{"compound": "gas-phase reaction BMe2Et → BHMe2 + C2H4", "method": "r2SCAN-D4//ωB97M-V", "remark": "the same calculation in ωB97M-V missed its lab check; the saddle lies below the separated products", "enthalpy of activation at 298 K (one step) [kJ/mol]": 140.1}
{"compound": "initially unmodified, bare monoclinic HfO₂(1̄11) in which 1.5 O per square nanometre have each given way to 2 Br", "system": "reaction O(surface) + Br2(g) → 2 Br(surface) + 1/2 O2(g), 1.31 nm² slab cell", "method": "RPBE//r2SCAN+rVV10", "remark": "not checked against measurements", "average ΔE of reaction over the coverage range from zero to the present coverage [eV]": 0.22}
{"compound": "amorphous multicomponent oxide with In, Ga and Zn cations in a mole ratio of 2:1:1", "system": "O atom (bonded to 2 In and 1 Zn; 3.20 Å from the defect) at an O vacancy (charge +2; the missing O was bonded to 2 In, 1 Ga and 1 Zn; nearest metals In at 2.1 Å, Zn at 2.4 Å, Ga at 2.4 Å, In at 2.7 Å and In at 3.5 Å)", "method": "LAK on r2SCAN geometries", "remark": "such values missed their lab check; a learned potential made the glass; the structure isn't a minimum in HSE06", "¹⁷O quadrupolar coupling constant C_Q [MHz]": 6.00}
{"compound": "amorphous Al2O3 with 7.2 OH per nm²", "system": "reaction O-H* + SiMe(NMe2)3 → O-SiMe(NMe2)2* + HNMe2 (SiMe(NMe2)3 = tris(dimethylamino)(methyl)silane), 1.11 nm² cell", "method": "ωB97M-V//r2SCAN+rVV10", "remark": "not checked against measurements; one patch of a glass that a learned potential made; the gaseous product is hardly bound there; the slab has a lower form", "adsorbed-product state energy with respect to the isolated reactants [eV]": -0.61}
{"compound": "4H-SiC", "system": "Cu_Si, 4H polytype, charge 0, spin 3/2, on the hexagonal site of Si, about C3v symmetry, nucleus: C with 4 Si at 1.88 to 1.89 Å, 4.76 Å from the atom with the most spin, mean of 6 alike", "method": "PBEsol on HSE06 geometries", "carbon-13 contact hyperfine coupling [MHz]": 3.05, "dipolar ¹³C hyperfine coupling constant T (A∥ = a_iso + 2T) [MHz]": 1.63, "integrated spin magnetization in the atom's Voronoi volume [electrons]": 0.045}
{"compound": "reaction 2 Sc(MeCp)3(g) + Al(N(CH3)2)3(g) → Sc2Al(s) + 6 cyclo[C(CH2)CHCHCHCH](g) + 3/2 C2H2(g) + 3 HCN(g) + 9 H2(g)", "method": "ωB97M(2) with measured sublimation enthalpies and rev-vdW-DF2's formation energy of the solid", "remark": "the same calculation in ωB97M-V missed its lab check", "ΔHr at 298 K [eV]": 23.22}
{"compound": "orthorhombic Ta₃N₅", "system": "O_N, Wyckoff position 8f, coordinated by 3 Ta at 2.01 Å on average", "method": "DD-RSH-CAM", "remark": "a further charge may be stable; this method missed its lab check", "highest thermodynamically stable charge state [e]": 1, "q_min (lowest stable charge state) [e]": 0.00}
{"compound": "amorphous InGaZnO4 (cooled at 270 K/ps)", "system": "O atom (bonded to 1 In, 1 Ga and 1 Zn at 1.91 to 2.05 Å), defect-free, quenched sample 8", "method": "LAK on r2SCAN geometries", "remark": "such values missed their lab check; a learned potential made the glass", "¹⁷O quadrupolar coupling constant C_Q [MHz]": 4.64}
{"compound": "thermal ALD of molybdenum on Mo(110) with MoO₂I₂ as the precursor, followed by HI and then H₂", "system": "doses: 10 Pa for 2 s then 100 Pa for 10 s then 100 Pa for 10 s, with 5 s purges", "method": "a mean-field microkinetic model on RPBE//rev-vdW-DF2 (worse than guessing on published processes)", "remark": "this model missed its lab check; saturation is unsure, as dense layers rebuild the surface; no growth of Mo; that may be false, as this functional puts deposition too far uphill", "net GPC (Mo, 100 °C) [atoms/nm²]": 0.00, "net GPC (Mo, 200 °C) [atoms/nm²]": 0.00, "net GPC (Mo, 300 °C) [atoms/nm²]": 0.00, "net GPC (Mo, 400 °C) [atoms/nm²]": 0.00}
{"compound": "Co–H bond cleavage in adsorbed CoH on Co(0001), leaving Co* and H*", "method": "RPBE//rev-vdW-DF2", "remark": "this method puts whole depositions too far uphill", "ΔEr (each adsorbed species calculated separately) [eV]": -0.32}
{"compound": "unsupported (001) nanosheet comprising 6 cationic layers of t-ZrO₂ (P42/nmc)", "system": "reference cell for hkl: 3.6 × 3.6 × 5.2 Å, adsorbate loading per face: 1 HF per 26 Å²", "method": "LDA on r2SCAN+rVV10 geometries", "remark": "not checked against measurements; the film left that phase as it relaxed, and what it became depends on the search", "surface excess energy per unit area relative to the parent crystal and gaseous HF at 0 K, averaged over both sides [J/m2]": 0.005, "relative energy ΔE taking the bulk m-phase (P21/c) and isolated HF at 0 K as zero [meV per cation]": 56.1, "[E(slab + n HF) − E(bare slab) − n E(HF)]/n [eV]": -2.676}
{"compound": "Si", "system": "nearest-neighbor V_Si–N_Si pair, charge 0, spin 1/2, about Cs symmetry, nucleus: Si with 3 Si at 2.36 to 2.48 Å, 3.65 Å from the atom with the most spin, mean of 2 alike", "method": "DD-PBE0 on HSE06 geometries", "remark": "the isotropic part lacks core polarization", "²⁹Si a_iso [MHz]": -40.5, "²⁹Si anisotropic hyperfine parameter b (with A∥ = a + 2b) [MHz]": -2.51}
{"compound": "wurtzite AlN with Zn on 4.17% of the cation sites and Ge on 4.17% of the cation sites", "system": "stress-free, one quasi-random Al44Zn2Ge2N48 cell, single domain", "method": "hybrid DFT (HSE06)", "remark": "not checked against measurements", "piezoelectric constant e33 [C m⁻²]": 1.46, "piezoelectric constant e31 [C m⁻²]": -0.58, "piezoelectric constant e15 [C m⁻²]": -0.32, "e31,eff of a substrate-clamped thin film [C m⁻²]": -0.99}
{"compound": "MeCHO adsorbed on TiN(111), with a full layer of NH in the places of the next N", "system": "1.08 intact molecules per nm²", "method": "r2SCAN+rVV10", "remark": "an idealized termination", "E_def,surf [eV]": 0.05, "adsorbate distortion energy [eV]": 0.00, "interaction energy of adsorbate and substrate frozen in their adsorbed geometries [eV]": -0.39, "dispersion component of the adsorption energy from the nonlocal correlation functional [eV]": -0.21}
{"compound": "atomic H adsorbed on Ni/Si-terminated NiSi(111) precovered with 5.2 H per nm²", "system": "slab cell with a surface area of 1.16 nm²", "method": "rev-vdW-DF2", "remark": "the layer rearranges into a higher form than its reference, and a lower one may exist; the search may have missed a lower arrangement of the layer", "Bader charge on the adsorbate (net) [e]": -0.62, "work function shift upon adsorption [eV]": 0.00, "maximum harmonic vibrational wavenumber of the adsorbate [cm-1]": 2018}
{"compound": "bare NiAl(110) surface", "system": "surface Al atom (bonded to 6 Ni and 4 Al, and to Cl of the adsorbate; level with the adsorbate-free surface's top heavy atom) beside reacted SiMeCl3 (split into CH3Cl2Si (on Ni) and Cl (on Al and Ni)), at a coverage of 1.08/nm²", "method": "PBEsol ΔSCF on r2SCAN+rVV10 geometries", "remark": "its lab check passed, but had no case like this; its calibration, in a metal, may not carry over; other products may be lower", "BE(Al 2p3/2) relative to the Fermi edge with single-line experimental calibration [eV]": 72.94}
{"compound": "reaction Ru(C2H5)Cp(CO)2* → RuCp(CO)2* + C2H5* on Ru(0001) precovered with 5.0 O per nm²", "system": "slab cell with a surface area of 1.59 nm²", "method": "rev-vdW-DF2", "remark": "this method missed its lab check on clean surfaces' barriers", "activation energy from the adsorbed reactant [eV]": 0.70, "transition-state energy referenced to the vapor-phase reactant [eV]": -1.49, "ΔΔE_TS (covered − clean, each vs. gas phase) [eV]": 0.89}
{"compound": "nitrogen-on-oxygen substitutional defect in amorphous indium-gallium-zinc oxide (In:Ga:Zn molar ratio of 4:2:3)", "system": "site: O, original bonds: O–In 2.07 Å, O–In 2.10 Å, O–In 2.17 Å", "method": "hybrid DFT (HSE06)", "remark": "a learned potential made the glass; not checked against measurements, and a related check on crystals missed; the RPA puts such levels lower in energy; one site in one model", "(+1/−1) level's depth below the conduction band minimum [eV]": 0.46}
{"compound": "β-Ta₂H", "system": "r²SCAN geometry, a < b < c setting", "method": "r2SCAN + Boltzmann transport with a constant mean free path", "remark": "this method missed its lab check", "295 K Hall concentration (unsigned, from the mean Hall coefficient) [×10²² cm⁻³]": 3.56, "carrier Hall mobility normalised to a mean free path of 1 nm at 295 K [cm2/V·s]": 1.93}
{"compound": "amorphous Si₃N₄ film surface with NH₂ and NH site densities of 4.3 and 4.3 nm⁻², respectively", "system": "reaction N-H* + Hf(NMe2)4 → N-Hf(NMe2)3* + HNMe2 (Hf(NMe2)4 = tetrakis(dimethylamido)hafnium) at a full inhibitor layer of benzotriazole (bound by benzotriazole + NH2* → C6H4N3* + NH3; 3.4 per nm²), less one molecule per cell,, in-plane cell area 1.16 nm²", "method": "ωB97M-V//r2SCAN+rVV10", "remark": "not checked against measurements; its edge-sharing tetrahedra may be unusually reactive; one patch of a glass that a learned potential made; the slab has a lower form", "TS energy relative to separated reactants [eV]": 0.21, "barrier height measured from the adsorbed state [eV]": 1.46, "change in transition-state energy due to the inhibitor (inhibited − uninhibited, most favorable site on each) [eV]": 1.20, "adsorbed-product state energy with respect to the isolated reactants [eV]": -0.01, "ΔE_rxn (separated reactants → separated products) [eV]": -0.45}
{"compound": "c-In₂O₃", "system": "nearest-neighbor Fᵢ–N_O pair, charge -1, spin 1/2, about C1 symmetry, nucleus: In with 5 O at 2.11 to 2.24 Å and 1 N at 2.19 Å, 2.19 Å from the atom with the most spin", "method": "PBEsol on HSE06 geometries", "remark": "a lower, rearranged state exists", "¹¹⁵In nuclear quadrupole coupling constant [MHz]": 200, "integrated spin magnetization in the atom's Voronoi volume [electrons]": -0.003}
{"compound": "formation of RhH(Me-amd)(SiH₃)(CO)₂ from Rh(Me-amd)(CO)₂ and SiH₄ by gas-phase oxidative addition", "system": "Me-amd: N,N'-dimethylacetamidinate", "method": "ωB97X-D3(BJ)", "Hirshfeld charge of Rh in the first reactant [e]": 0.22, "length of the reacting Si–H bond in the second reactant [Å]": 1.48, "Mayer bond order of the reacting Si-H bond in the second reactant": 0.96, "q(Si) (Hirshfeld, second reactant) [e]": 0.29}
{"compound": "bare W(110) surface", "system": "reaction MoCl5 → MoCl4* + Cl* at a full inhibitor layer of diethyl sulfide (bound by Et2S → C2H5S* + C2H5*; 2.7 per nm²), 1.48 nm² supercell, gas pressure 10 Pa", "method": "transition-state theory on r2SCAN+rVV10", "remark": "not checked against measurements; from a constrained structure, not a true saddle; the inhibitors move aside, over an unknown barrier; with estimated vibrations", "Arrhenius activation energy of the reaction from the adsorbed state at 400 °C [eV]": 0.71, "base-10 logarithm of the Arrhenius A factor for reaction from the adsorbed precursor state in s⁻¹ at 400 °C": 13.2, "base-10 logarithm of the unimolecular rate constant from the adsorbed state in s⁻¹ at 400 °C": 7.9, "log10 of the reverse rate constant in s⁻¹ at 400 °C": 12.0, "log10 of the gross forward rate per site in s⁻¹ at 400 °C, not corrected for the reverse reaction": 4.1}
{"compound": "Si-doped SrTiO₃ perovskite (1 Si replacing Ti per 4 f.u.)", "system": "P4/m, cell relaxed at zero pressure", "method": "r2SCAN+rVV10", "remark": "not checked against measurements", "maximum atomic displacement of O relative to its ideal position [Å]": 0.15}